Task: estimate the r2SCAN meta-GGA result for Ca2ZnSb2 (Pm).
Answer: atomic volume 27.8 Å3/atom